DFT results

Crystal; Symmetry; System; Theory; Remark; Result
monoclinic YScO2Se; No. 11; point defect Mn(Sc); hybrid DFT (HSE06); -; "transition level above valence band (0/-1) 0.81 eV; transition level below conduction band (0/-1) 2.44 eV"
cubic BiRhSe; No. 198; point defect As(Se); r2SCAN with HSE06 band edges; -; "transition level above valence band (0/-1) 0.00 eV; transition level below conduction band (0/-1) 0.70 eV"
orthorhombic La2NBr2F; No. 72; point defect Zr(La); DD-RSH-CAM; further charges may be stable; "transition level above valence band (+1/0) 3.68 eV; transition level below conduction band (+1/0) 0.88 eV"
tetragonal ordered MgSn0.5Ge0.5P2; No. 82; point defect V(Ge); hybrid DFT (HSE06); further charges may be stable; "transition level above valence band (+2/0) 0.55 eV; transition level below conduction band (+2/0) 1.73 eV; transition level above valence band (0/-2) 1.85 eV; transition level below conduction band (0/-2) 0.42 eV"
zincblende gallium arsenide; No. 216; C(As)–As(Ga) pair; DFT (r2SCAN); -; "transition level above valence band (+1/0) 0.45 eV; transition level above valence band (0/-1) 0.80 eV"
orthorhombic Rb2Mg5As4; No. 63; point defect H(i); r2SCAN+rVV10 with HSE06 band edges; -; "transition level above valence band (+1/-1) 1.13 eV; transition level below conduction band (+1/-1) 0.98 eV"
ZnBeTe2; Pmn21; interstitial H; DD-RSH-CAM; -; "transition level above valence band (+1/-1) 1.04 eV; transition level below conduction band (+1/-1) 1.83 eV"
orthorhombic CaSc2S4; No. 62; point defect Sc(i); hybrid DFT (HSE06); further charges may be stable; "transition level above valence band (+3/+2) 1.61 eV; transition level below conduction band (+3/+2) 0.66 eV; transition level above valence band (+2/+1) 2.07 eV; transition level below conduction band (+2/+1) 0.20 eV"
Cu2O; Pn-3m; Cl on O's site; hybrid DFT (HSE06); the host may rearrange around Cl_O(-1); "transition level above valence band (+1/-1) 1.27 eV; transition level below conduction band (+1/-1) 0.76 eV"
rutile TiO2; P42/mnm; interstitial O; hybrid DFT (HSE06); further charges may be stable; "transition level above valence band (0/-2) 1.94 eV; transition level below conduction band (0/-2) 1.46 eV"
triclinic Lu5GaS9; No. 2; point defect V(Lu), 2i Wyckoff site with reduced coordinates (0.25, 0.49, 0.01); hybrid DFT (HSE06); further charges may be stable; "transition level above valence band (+1/-3) 1.12 eV; transition level below conduction band (+1/-3) 1.64 eV"
beta-silicon nitride; No. 176; Mg(Si)–Hf(Si) pair; hybrid DFT (HSE06); -; "transition level above valence band (0/-1) 0.81 eV; transition level below conduction band (0/-1) 4.96 eV; transition level above valence band (-1/-2) 1.55 eV; transition level below conduction band (-1/-2) 4.22 eV"
tetragonal silver indium sulfide; -; point defect N(S); r2SCAN with HSE06 band edges; -; "transition level above valence band (0/-1) 0.75 eV; transition level below conduction band (0/-1) 0.72 eV"
Ca3AsCl3; Pm-3m; interstitial H; DD-RSH-CAM; -; "transition level above valence band (+1/-1) 1.95 eV; transition level below conduction band (+1/-1) 1.72 eV"
pre-perovskite lead titanate; No. 87; point defect H(i); DD-RSH-CAM; -; "transition level above valence band (+1/0) 3.23 eV; transition level below conduction band (+1/0) 1.11 eV; transition level above valence band (0/-1) 4.04 eV; transition level below conduction band (0/-1) 0.30 eV"
zincblende aluminum phosphide; -; point defect P(Al); r2SCAN with HSE06 band edges; -; "transition level above valence band (+2/+1) 1.19 eV; transition level below conduction band (+2/+1) 1.11 eV; transition level above valence band (+1/0) 1.65 eV; transition level below conduction band (+1/0) 0.64 eV; transition level above valence band (0/-1) 2.28 eV; transition level below conduction band (0/-1) 0.01 eV"